Calculated properties

TlSr2Al2F11 (space group I4/mmm, #139)
functional: DFT (r2SCAN)
electrons per atom (filled shells, F 2p): 5.7
band centre from the valence band top (filled shells, F 2p): -2.66 eV